First-principles data

[DFT-LDA] ordered AgInTe0.5S1.5 (space group C2): calculated direct gap Eg,dir = 0.156 eV